{"formula": "Sr4OCl6", "sg": "#186", "xc": "r2SCAN+rVV10 and r2SCAN", "electron Frohlich coupling": 2.73, "electron polaron binding [meV]": 91, "electron polaron mass [m_e]": 0.69, "mean longitudinal polar phonon [meV]": 32}
{"formula": "K3V3O8", "sg": "P-3m1", "xc": "r2SCAN+U and HSE06", "static dielectric constant": 10.8}
{"formula": "RbCuHfSe2S", "sg": "#63", "case": "300 K", "xc": "r2SCAN meta-GGA", "lattice thermal conductivity [W/(m K)]": 2.1, "isotopically pure lattice thermal conductivity [W/(m K)]": 2.1, "lattice thermal conductivity in 100 nm grains [W/(m K)]": 1.7, "lattice thermal diffusivity [mm²/s]": 1.3, "isochoric heat capacity [MJ/(m³ K)]": 1.64, "heat capacity weighted anharmonic linewidth percent of frequency": 3.7}
{"formula": "MgV4O8", "sg": "#5", "xc": "r2SCAN+U and HSE06", "highest polar longitudinal frequency [cm-1]": 755}
{"formula": "Bi2Mo3O12", "sg": "P21/c", "xc": "r2SCAN meta-GGA", "mean phonon frequency (Bi) [cm-1]": 96, "mean phonon frequency (Mo) [cm-1]": 278, "mean phonon frequency (O) [cm-1]": 428}
{"formula": "Sr2HoRuO6", "sg": "P21/c", "xc": "r2SCAN and HSE06", "strongest infrared line [cm-1]": 526, "strongest infrared line's intensity [km/mol]": 2159, "total infrared intensity [km/mol]": 12350, "highest polar longitudinal frequency [cm-1]": 734}
{"formula": "YBiSn2O7", "sg": "Imma", "case": "holes", "xc": "HSE06 + SOC", "Seebeck coefficient at 900 K (doping 1e+18 per cm³) [μV/K]": 706, "Seebeck coefficient at 900 K (doping 1e+19 per cm³) [μV/K]": 508, "Seebeck coefficient at 900 K (doping 1e+20 per cm³) [μV/K]": 314, "Seebeck coefficient at 900 K (doping 1e+21 per cm³) [μV/K]": 150}
{"formula": "quartz-type BPO4", "sg": "P3121", "case": "holes", "xc": "HSE06 + SOC", "Seebeck coefficient at 600 K (doping 1e+18 per cm³) [μV/K]": 835, "Seebeck coefficient at 600 K (doping 1e+19 per cm³) [μV/K]": 636, "Seebeck coefficient at 600 K (doping 1e+20 per cm³) [μV/K]": 438, "Seebeck coefficient at 600 K (doping 1e+21 per cm³) [μV/K]": 243}
{"formula": "Ruddlesden–Popper KLaTiO4", "xc": "r2SCAN meta-GGA", "highest polar longitudinal frequency [cm-1]": 887}
{"formula": "BiSiTe3", "sg": "#162", "xc": "HSE06 + SOC", "undoped Seebeck coefficient (a, 300 K) [μV/K]": -412, "undoped Seebeck coefficient (a, 600 K) [μV/K]": -240, "undoped Seebeck coefficient (a, 900 K) [μV/K]": -153, "undoped Seebeck coefficient (c, 300 K) [μV/K]": 258, "undoped Seebeck coefficient (c, 600 K) [μV/K]": 212, "undoped Seebeck coefficient (c, 900 K) [μV/K]": 206}
{"formula": "CoSbS", "sg": "#61", "case": "600 K", "xc": "r2SCAN meta-GGA", "cubic forces at classical thermal displacements percent of harmonic": 19, "four phonon percent of heat carrying phonons scattering": 4, "tunnelling percent of conductivity": 2}
{"formula": "GeSiS3", "sg": "#14", "case": "300 K", "xc": "r2SCAN+rVV10", "median free path (heat carriers) [nm]": 35, "median speed (heat carriers) [km/s]": 2.1, "median lifetime (heat carriers) [ps]": 14}
{"formula": "gadolinite-(Y) (Y2Be2FeSi2O10)", "xc": "r2SCAN+U and HSE06", "static dielectric constant": 10.3}
{"formula": "Cu2InGaTe4", "sg": "#121", "xc": "r2SCAN + SOC", "remark": "The undoped crystal's own electrons and holes change the coefficient by 10 μV/K or more up to 10¹⁸ per cm³ at 300 K, up to 10¹⁹ at 600 K and up to 10²⁰ at 900 K, and the second set's often at heavier doping and lower temperature too. Those values, of which some even have their sign reversed, hang on the gap, and on giving electrons and holes the same relaxation time. r2SCAN usually makes a gap too narrow. HSE06 gives these bands a gap of 0.62 eV", "undoped Seebeck coefficient (300 K) [μV/K]": -138, "undoped Seebeck coefficient (600 K) [μV/K]": -102, "undoped Seebeck coefficient (900 K) [μV/K]": -88}
{"formula": "Sr2Al2SiO7", "sg": "#4", "xc": "r2SCAN meta-GGA", "largest longitudinal e [C/m²]": 0.16, "largest longitudinal d [pC/N]": 1.7, "largest shear d [pC/N]": 5.1, "size of hydrostatic d [pC/N]": 0.4, "largest longitudinal g [mV m/N]": 25.3, "largest thickness coupling k2 [%]": 0.2}
{"formula": "Y4TeSe5", "sg": "C2/m", "case": "at 300 K", "xc": "r2SCAN+rVV10", "lattice thermal conductivity within one 100 nm grain (a) [W/(m K)]": 1.8, "lattice thermal conductivity within one 100 nm grain (b) [W/(m K)]": 3.7, "lattice thermal conductivity within one 100 nm grain (c) [W/(m K)]": 1.5}
{"formula": "CdThMo3O12", "sg": "#176", "xc": "r2SCAN meta-GGA", "mean on site force constant (Cd) [N/m]": 125, "mean on site force constant (Th) [N/m]": 240, "mean on site force constant (Mo) [N/m]": 967, "mean on site force constant (O) [N/m]": 250}
{"formula": "Ca2BiF", "sg": "#14", "case": "300 K", "xc": "r2SCAN+rVV10", "frequency below which heat is carried in 100 nm grains (50%) [cm-1]": 41, "frequency below which heat is carried in 100 nm grains (90%) [cm-1]": 203}
{"formula": "Ba2V2O7", "sg": "#2", "xc": "r2SCAN meta-GGA", "isochoric specific heat at 298 K [J/(g K)]": 0.427}
{"formula": "CeSe2S", "sg": "P21/m", "case": "at 300 K", "xc": "r2SCAN+rVV10", "lattice thermal conductivity within one 100 nm grain (a) [W/(m K)]": 2.3, "lattice thermal conductivity within one 100 nm grain (b) [W/(m K)]": 2.1, "lattice thermal conductivity within one 100 nm grain (c) [W/(m K)]": 0.42}
{"formula": "Ca2BiIrO6", "sg": "#14", "xc": "r2SCAN meta-GGA", "remark": "has imaginary modes; may be too low, without LO-TO splitting", "highest phonon frequency [cm-1]": 622}
{"formula": "half-Heusler ZrRuSb", "xc": "r2SCAN meta-GGA", "resistivity rise at 300 K [% per K]": 0.36, "resistivity at 77 K [μΩ cm]": 11, "resistivity of 8nm wire along best of three axes at 300 K [μΩ cm]": 75, "current weighted mean free path at 300 K [nm]": 1.8, "Drude lifetime at 300 K [fs]": 4.6, "electronic thermal conductivity by Wiedemann Franz at 300 K [W/(m K)]": 12}
{"formula": "CrTa3(PO4)6", "sg": "#146", "xc": "r2SCAN+U and HSE06", "largest longitudinal e [C/m²]": 0.14, "largest longitudinal d [pC/N]": 1.2, "largest shear d [pC/N]": 2.0, "size of hydrostatic d [pC/N]": 0.1, "largest longitudinal g [mV m/N]": 14.9, "largest thickness coupling k2 [%]": 0.1}
{"formula": "PrAuGe", "sg": "#186", "case": "p-type carriers", "xc": "HSE06 hybrid DFT", "Seebeck coefficient at 300 K (doping 1e+18 per cm³) [μV/K]": -10, "Seebeck coefficient at 300 K (doping 1e+19 per cm³) [μV/K]": -10, "Seebeck coefficient at 300 K (doping 1e+20 per cm³) [μV/K]": -9, "Seebeck coefficient at 300 K (doping 1e+21 per cm³) [μV/K]": 11}